First-principles data

GGA-PBE predicts that a MoGeSi(110) slab (I4mm) (9.1 Å film) has a WF of 4.35 eV.
MACE-MPA-0 (machine-learned potential) gives triclinic Li4H4SeSO10 (#1) a formation enthalpy of -1.64 eV per atom.
GGA-PBEsol gives MoNb$_{3}$Ta$_{4}$C$_{6}$ (Pm) a mean bond length at the Nb site for 3-fold coordination of 2.187 Å and a mean bond length at the Mo site for 3-fold coordination of 2.103 Å.
r²SCAN+D3(BJ)-ATM gives I substituting for S (next to 3 Zr) in ZrMoS4 (P-6m2) (under -1.6% of biaxial strain in the (0001) plane, 1 in 16) an energy of substitution of 0.65 eV.
PBE0 gives neutral Zr$_{i}$ in ordered Zr$_{0.75}$Ti$_{0.25}$O$_{2}$ (I$\bar{4}$2m) (24-atom cell) a calculated largest gap near E$_{F}$ of 2.980 eV and a calculated electronic gap between occupied and empty levels of 1.379 eV.
PBE+SOC gives a NbSiAs(100) slab (P4/nmm) (10.5 Å film) a WF of 4.43 eV.
HSE gives Ti$_{Hf}$ in hafnium oxide (P4$_{2}$/nmc) (under -3% of biaxial strain in the (001) plane, 1 in 8) a calculated largest gap near E$_{F}$ of 5.029 eV and a calculated electronic gap between occupied and empty levels of 5.029 eV. Measurements on undoped HfO2 (phase not stated) find a band gap of 5.68 eV (approximate value).
GGA-PBEsol gives Br substituting for Te (site 1 of 2) in a sheet of WTe2 (4.17% Br) a density of states within about 0.4 eV of the Fermi energy of 0.221 states/eV per atom.
GGA-PBE gives the (10-10) surface of sudburyite (PdSb) (P63/mmc) (10.6 Å film) a density of states within about 0.2 eV of the Fermi energy of 0.681 states/eV per atom.
GGA-PBEsol predicts that lithium chromium titanate (Imma) has a maximum local spin moment of 2.195 Bohr magnetons.
PBE+D3 gives a sheet of GeSSe (P2/m) (1 layer) (remark: doubtful: the gap is so narrow that the bands may be crossed or inverted) a calculated minimum vertical band gap of 0.225 eV.
PET-MAD-S 1.6+D3(BJ) (machine-learned potential) predicts that neutral V$_{Sb}$ (site 1 of 2) in Bi$_{2}$Sb$_{2}$STe$_{5}$ (Cm) (30-atom cell, from the pure elements) has a ΔE$_{f}$ of 2.01 eV.